DFT results

We ran r²SCAN+rVV10 on the reaction Sr-O + H2 → Sr-H + H-O of one molecule with one Sr-O bond in SrTiO3 (amorphous) (one site picked for a low TS, d(Sr–O) = 2.54 Å, CN(attacked Sr) = 7 O, CN(leaving O) = 1 Ti + 3 Sr, angles to the bond at O = 100°, 104°, 146°) (remark: not checked against measurements; a learned potential made the glass; other bonds change too; the search is unsure in glasses with a metal) and found that its energy of the molecule beside the bond before it reacts (relative to the free gas and the empty glass) is 0.03 eV.